First-principles data

Fdd2 Au2O3(010) on Pnnm OsP2(001) by r2SCAN+rVV10 -> interface separation energy 3.47 J/m², shortest nearest-neighbour distance across the interface 1.57 Å, interfacial dipole energy 0.727 eV